Computed values

formula, symmetry, case, functional, remark, result
ScZn2, P-62m, "W substituting for Sc, 1 in 9", rMS-RPBEl, doubtful: it includes the strain energy of another functional's geometry, substitution energy 2.67 eV
Zn3Cu2Ag, P4/mmm, -, r2SCAN+SOC, -, ΔE_f -0.08 eV/atom